First-principles data

harmonic transition-state theory on r2SCAN+rVV10//rev-vdW-DF2 gives chd* → cyclo[CH2CHCHCHCHCH]* + H* on Rh(111) with 9.9 F nm⁻² preadsorbed (1.01 nm² cell, chd: 1,3-cyclohexadiene) (remark: the same calculation in rev-vdW-DF2 missed its lab check on clean surfaces' barriers; the slab's lower magnetic state isn't used; may be too fast, as any rise to the separated fragments isn't counted) a log10 of the forward rate constant in s⁻¹ at 200 °C of 12.8, a log10 of the forward rate constant in s⁻¹ at 300 °C of 12.9 and a log10 of the forward rate constant in s⁻¹ at 400 °C of 13.0.
harmonic transition-state theory on r2SCAN+rVV10//rev-vdW-DF2 gives Si2H6* decomposition to SiH3SiH2* and H* on the (0001) face of ruthenium carrying 2.5 acetylacetonate groups per square nanometer (1.59 nm² cell, acac: acetylacetonate) (remark: the same calculation in rev-vdW-DF2 missed its lab check on clean surfaces' barriers; an adsorbate has partly split; an adsorbed state may be short-lived; it may split as it lands) a log10 of the forward rate constant in s⁻¹ at 200 °C of 9.7, a log10 of the forward rate constant in s⁻¹ at 300 °C of 10.4 and a log10 of the forward rate constant in s⁻¹ at 400 °C of 10.9.
harmonic transition-state theory on rev-vdW-DF2 predicts that the surface step CpIr(cod)* + O* → CpIr(cyclo[CCH2CH2CHCHCH2CH2CH])* + OH* on the Ir(211) surface (cod: 1,5-cyclooctadiene) (remark: this method missed its lab check on barriers; an adsorbate's ring lies on the surface, and has nearly left its metal; the barrier may be far too high, as the path may not begin at the reactant's lowest pose) has a log10 of the forward rate constant in s⁻¹ at 200 °C, per site at unit coverages of -11.0, a log10 of the forward rate constant in s⁻¹ at 300 °C, per site at unit coverages of -6.8 and a log10 of the forward rate constant in s⁻¹ at 400 °C, per site at unit coverages of -3.9.